Computed values

[PBEsol] rhombohedral ordered LiTa0.5Nb0.5O3 [R3], uniaxially strained by -1% along [0001]: theoretical energy band gap = 3.49 eV